Calculated properties

## LaPt4Ag (space group F-43m)
r2SCAN results
volume: 18.6 Å³ per atom

## MoW2TaP4 (space group P-6m2)
r²SCAN+SOC results
volume: 14.8 Å³ per atom

## PbSbTe3 (space group P21/m)
LDA results
volume: 30.8 Å³ per atom

## GaCu2Ag (space group P4/mmm)
r2SCAN results
volume: 13.8 Å³ per atom